[HSE] Ba8Rh7SbF40 (P-1, triclinic): calculated band gap Eg = 1.99 eV